Simulation summary

[RPBE on r²SCAN geometries] cubic CTi in Fm3̄m, Pt-for-C substitution (PtC), chemical potentials bounded by the elemental phases or spontaneous vacancy formation, competing compounds not considered (remark: not checked against measurements): Pt impurity formation energy in the Ti-rich limit, referenced to bulk Pt = 3.99 eV, Pt impurity formation energy in the C-rich limit, referenced to bulk Pt = 4.49 eV